Computed values

ωB97M-V//ωB97X-D3(BJ) predicts that the gas-phase dissociation InHEt2⁻ → InHEt + C2H5⁻ (remark: not checked against measurements) has an energy change on dissociation at 0 K of 3.07 eV. ωB97M-V//ωB97X-D3(BJ) predicts that loss of neutral CO from W(CO)4(NH3)⁻ to form W(CO)3(NH3)⁻ in the gas phase (remark: not checked against measurements) has an energy change on dissociation at 0 K of 2.02 eV.